With DD-RSH-CAM, we obtain for interstitial N in Bi3SbTe6 in R-3m (an ordered alloy) (remark: this charge state isn't settled) a distance from the N atom to its nearest neighbour, Te (charge -1) of 2.05 Å.